Simulation summary

GW (G0W0@r2SCAN) run on rhombohedral AlBN₂(11-20) [No. 160], 7.1 Å film finished: theoretical smallest direct gap = 4.322 eV
HSE03 run on monoclinic potassium tetrachloroaurate(0 0 1) [No. 14], 18.1 Å film finished: theoretical smallest direct gap = 2.490 eV
HISS run on Cd2HgS2Se [Cmc21], (100) surface, 12.6 Å film finished: theoretical smallest direct gap = 2.320 eV
DFT-r2SCAN run on orthorhombic ordered InP₀.₅As₀.₅(1 0 0) [No. 31], 10.6 Å film finished: theoretical smallest direct gap = 1.199 eV
DFT-HSE06 run on monoclinic FO₃SeY(0 1 0) [No. 11], 3.5 Å film finished: theoretical smallest direct gap = 5.599 eV
HISS run on orthorhombic CsHO [No. 62] finished: theoretical smallest direct gap = 6.128 eV
HSEsol run on monoclinic C₄Si₃Ti(0 1 0) [No. 8], 6.3 Å film finished: theoretical smallest direct gap = 2.078 eV
HISS run on rhombohedral Cs₃CuRb₂Sb₂(10-10) [No. 166], 9.0 Å film (remark: doubtful: the gap is so narrow that the bands may be crossed or inverted) finished: theoretical smallest direct gap = 0.203 eV